Computed values

Crystal & Symmetry & Case & Method & Result \\
\hline
orthorhombic LuGe$_3$ & Cmcm & - & r2SCAN+rVV10 & volume per atom 19.3 Å³ per atom \\
cubic TcLiO$_4$ & Fd$\bar{3}$m & - & DFT-r2SCAN & computed direct band gap 3.64 eV \\
potassium titanium sulfide K$_{2}$TiS$_{3}$ & #63 & - & DFT-HSE06 & volume per atom 26.8 Å³ per atom \\
monoclinic Y$_8$C$_3$I$_9$ & C2/m & - & r2SCAN+rVV10, from the Fermi surface & average plasma frequency 1.60 eV \\
cubic Cd$_2$MgSc & Fm$\bar{3}$m & - & DFT-PBEsol & minimum eigenvalue of the electron-phonon resistivity tensor ρ$_e$-ph at room temperature 10.11 μΩ-cm; resistivity anisotropy ρ$_{max}$/ρ$_{min}$ 1.00; resistivity due to phonon scattering at 77 K, calculated with Ziman's formula 1.82 μΩ-cm; temperature coefficient of resistivity (TCR) due to electron-phonon scattering at room temperature 0.355 % per K; Drude scattering time τ at room temperature 18.4 fs; plasma frequency (PBEsol) 5.13 eV \\
TaNbB2O8 & I-4m2 & - & r2SCAN, of the electrons alone, at long wavelengths & refractive index 2.262; birefringence 0.005 \\
PbLa2S4 & Cc & - & r2SCAN+rVV10 & static dielectric constant ε$_0$ 41.7 \\
Y2ScMg2Ga & P4/mmm & - & DFT-r2SCAN & volume per atom 24.4 Å³ per atom \\
monoclinic Zn$_3$Ni$_2$ & P2$_1$/m & - & DFT-r2SCAN & magnetic moment 0.00 μ_B/atom \\
orthorhombic PdMg$_2$O$_4$ & Imma & - & Boltzmann equation in r2SCAN & directionally averaged lattice thermal conductivity κ$_L$ at room temperature from the r2SCAN phonon BTE 38.99 W/mK \\
orthorhombic Pb$_2$Hg$_2$TbNa$_3$ & Fmm2 & - & DFT-r2SCAN & mass density 8.40 g/cm³; N(E$_F$) 0.256 per eV per atom \\
trigonal Al$_2$CaSi$_2$ & P$\bar{3}$m1 & - & DFT-r2SCAN & enthalpy of formation -0.36 eV per atom \\
LaSCl & P4/nmm & - & r2SCAN+D4 & static dielectric constant ε$_0$ 13.7 \\
trigonal Tl$_6$TeS$_2$ & P31m & - & HSE06, on the structure from r2SCAN+rVV10 & ε$_∞$ (HSE06) 12.56 \\
trigonal Ca$_8$SrP & P$\bar{3}$m1 & wavelength: 532, thickness: 10 & DFT-PBEsol & minimum ħω_p over polarizations 2.10 eV; ω$_p$,mid/ω$_p$,max (principal values) 1; transparency bandwidth above the lowest plasmon energy 0.00 eV; reflectivity at 532 nm 56 %; plasmonic figure of merit −ε′/ε″ at 532 nm 1.02; L* colour parameter 80 \\
B2 AlNi & - & - & DFT-r2SCAN & 300 K resistivity of 8-nm-wide square nanowires calculated with the r²SCAN functional 15.1 μΩ-cm \\